* bare ruthenium (0001) substrate, band of the antisymmetric deformation of CH3 bonded to C (the lower in wavenumber of 2 such; one mode per cell) at the reacting site after the step AlMe2(OiPr) → AlMe(OiPr)* + Me*, supercell cross-section 1.0 nm²: r2SCAN+rVV10 (remark: such values missed their lab check in r2SCAN+rVV10; the product may have lower forms) harmonic normal-mode frequency 1419 cm-1
* titanium carbosilicide (Ti$_3$SiC$_2$) (P6$_3$/mmc, hexagonal), chromium substitutional on titanium ($\mathrm{Cr_{Ti}}$), most favorable crystallographically distinct site: RPBE on r2SCAN geometries Cr magnetic moment 1.16 μB
* sapphire (aluminum(III) oxide), carbon–fluorine defect pair ($\mathrm{C_{O}}$–$\mathrm{F_{O}}$), charge +1, spin 1, about C1 symmetry, nucleus: O with 4 Al at 1.86 to 1.98 Å, 2.72 Å from the atom with the most spin: HSE06 (remark: the ground state is unsure) PAW-sphere p spin population of the atom 0.029 electrons
* wurtzite ZnO with Cd on 8.33% of the cation sites, (0001) film at +3% biaxial strain, one quasi-random Zn44Cd4O48 cell: PBEsol (remark: not checked against measurements; the gap is narrow, which makes responses unsure) v$_L$ along c at constant D 5.57 km/s
* reaction Mo(C6H6)2* + O* → Mo(cyclo[CCHCHCHCHCH])(C6H6)* + OH* on Mo(111): harmonic transition-state theory on optB88-vdW//rev-vdW-DF2 (remark: the same calculation in rev-vdW-DF2 missed its lab check on barriers; an adsorbate's ring lies on the surface, and has nearly left its metal) base-10 logarithm of the per-site reverse rate constant in s⁻¹ at 300 °C and unit coverages -22.5
* amorphous indium gallium zinc oxide with an atomic ratio of In:Ga:Zn = 2:1:2, O atom (bonded to 1 In, 1 Ga and 2 Zn; 3.17 Å from the defect) at an O vacancy with one H 2.3 Å away (charge -1; as H on metal; the missing O was bonded to 2 In and 1 Zn; the metals nearest to the vacant site are In at 1.6 Å, In at 1.8 Å, Zn at 2.3 Å, Zn at 2.8 Å and Zn at 3.3 Å): LAK on r2SCAN geometries (remark: such values missed their lab check; a learned potential made the glass; metals trap two of the electrons, and in HSE06 such forms are almost never as stable as charge +1) ¹⁷O NMR quadrupolar coupling parameter C_Q 1.50 MHz
* tin(IV) oxide (SnO$_2$) (P4$_2$/mnm, tetragonal), rutile type, tensile loading in the [100] direction, transverse and shear stresses relaxed: r2SCAN interatomic distance of the most elongated Sn-O neighbor pair at 12.5% strain in tension 2.149 Å, interatomic distance of the most elongated Sn-O neighbor pair at 15% strain in tension 2.176 Å, interatomic distance of the most elongated Sn-O neighbor pair at 17.5% strain in tension 2.208 Å, interatomic distance of the most elongated Sn-O neighbor pair at 20% strain in tension 2.243 Å, interatomic distance of the most elongated Sn-O neighbor pair at 22.5% strain in tension 2.282 Å
* amorphous Ga-Zn oxide (Ga:Zn = 1:2), O atom (bonded to 3 Zn; 3.14 Å from the defect) at an O vacancy holding two H (charge 0; as two H on metals; the missing O was bonded to 1 Ga and 3 Zn; nearest metals Zn at 2.0 Å, Ga at 2.2 Å, Zn at 2.3 Å, Zn at 2.3 Å and Ga at 3.3 Å): HSE06 on r2SCAN geometries (remark: such values missed their lab check; a learned potential made the glass) ¹⁷O NMR quadrupolar coupling parameter C_Q 4.42 MHz
* the reaction cyclo[C(CH3)(SiCl3)CHCHCHCH]* → (MeCp)* + SiCl3* on Sc/Si-terminated ScSi(010) (axes c < a < b): harmonic transition-state theory on RPBE//rev-vdW-DF2 (remark: the path may rise further; the barrier may be far too high, as the path may not begin at the reactant's lowest pose; only an estimate, as no saddle converged) base-10 logarithm of the per-site reverse rate constant in s⁻¹ at 300 °C and unit coverages -17.2, log10 of the reaction probability per gas-surface collision at 300 °C -9.3
* Si-Ti co-doped m-HfO$_2$ (P21/c), 6.25 cat% Si and 6.25 cat% Ti, zero pressure, one Hf$_{28}$Si$_2$Ti$_2$O$_{64}$ SQS: r2SCAN+rVV10 (remark: not checked against measurements; a more distorted form of the stress-free monoclinic phase is lower) ε$_∞$ (mean) 4.63
* wurtzite Al$_{0.75}$Sc$_{0.25}$N:Hf with 6.25% cation-site substitution and 2.08% of cation sites vacant for charge compensation, (0001)-oriented film at +1% biaxial strain, single Al$_{32}$Sc$_{12}$Hf$_3$N$_{48}$ special quasirandom structure: r2SCAN+rVV10 average QTAIM atomic charge of Al 2.50 e
* ordered Hf$_{0.5}$Zr$_{0.5}$O$_2$ (Pc, monoclinic), carbon–silicon defect pair ($\mathrm{C_{O}}$–$\mathrm{Si_{Hf}}$), polar orthorhombic phase, Hf and Zr in alternate (001) planes, charge -1, spin 1/2, on the O site with 2 Hf and 2 Zr at a mean 2.19 Å, about C1 symmetry, nucleus: O with 2 Zr at 2.12 to 2.26 Å and 2 Hf at 2.15 to 2.29 Å, 2.79 Å from the atom with the most spin: PBEsol on HSE06 geometries (remark: this charge is never the stable one) isotropic part of the ¹⁷O hyperfine tensor -6.93 MHz, ¹⁷O anisotropic HFCC A$_{aniso}$ (A∥ = A$_{iso}$ + 2A_aniso) -4.08 MHz, e²qQ/h for ¹⁷O -1.00 MHz, net spin within the atom's Voronoi cell 0.032 electrons
* polar orthorhombic (Pca21) HfO2 with Ba on 6.25% of the cation sites and compensating vacancies on 3.12% of the O sites, (111) film at 0% biaxial strain, one quasi-random Hf30Ba2O62 cell, single domain, axis 1 the long one and 3 along the polarization as counted from fluorite: r2SCAN (remark: not checked against measurements) piezoelectric charge constant d$_{33}$,f of a clamped film, perpendicular to the film plane -4.79 pm/V
* tetragonal germanium(IV) oxide, gallium–silicon defect pair ($\mathrm{Ga_{Ge}}$–$\mathrm{Si_{Ge}}$), charge 0, spin 1/2, about Cs symmetry, nucleus: O with 3 Ge at 1.86 to 1.92 Å, 2.6 Å from the atom with the most spin, mean of 2 alike: r2SCAN on HSE06 geometries e²qQ/h for ¹⁷O 7.36 MHz, net spin within the atom's Voronoi cell 0.029 electrons
* Ir in place of one Si atom in the top plane of the Si-terminated tetragonal MoSi2(112) surface, Ir relaxes off the site: RPBE on rescaled rev-vdW-DF2 geometries (remark: the same calculation in rev-vdW-DF2 missed its lab check on pure metals; a whole plane shifted sideways, so it may depend on the slab's size) ΔE$_{sub}$ (Ir from Ir(s), Si to Si(s)) 0.99 eV, segregation energy E$_{seg}$ with respect to the same type of site at a depth of 4.4 Å (negative if this site is favoured) -1.57 eV
* hexagonal lanthanum sesquioxide, germanium–germanium defect pair ($\mathrm{Ge_{La}}$–$\mathrm{Ge_{La}}$), charge +1, spin 1/2, about C1 symmetry, nucleus: O with 1 Ge at 1.79 Å and 2 La at 2.44 to 2.45 Å, 2.74 Å from the atom with the most spin: DD-PBE0 on HSE06 geometries (remark: this charge is never the stable one) isotropic part of the ¹⁷O hyperfine tensor -42.8 MHz, ¹⁷O anisotropic HFCC A$_{aniso}$ (A∥ = A$_{iso}$ + 2A_aniso) -6.75 MHz, e²qQ/h for ¹⁷O -4.41 MHz, net spin within the atom's Voronoi cell 0.055 electrons